hexagonal Ti$_2$Sn intermetallic (space group P6$_3$/mmc) by r²SCAN -> unit-cell edge length a 4.730 Å, lattice constant c 5.621 Å, calculated density 6.540 g/cm^3, nearest-neighbor distance averaged over all atoms 2.757 Å, shortest Sn–neighbor distance in the first coordination shell 2.731 Å, longest center-to-vertex distance in the Sn coordination polyhedron 3.071 Å; vs experiment: a = 4.653, c = 5.7 Å (Ni2In type)